First-principles data

HfZr3Nb8 in R3m, No. 160; r²SCAN; magnitude of the Zr spin magnetic moment with spin-orbit coupling 0.17 μ_B; net spin moment with SOC 1.78 μB per formula unit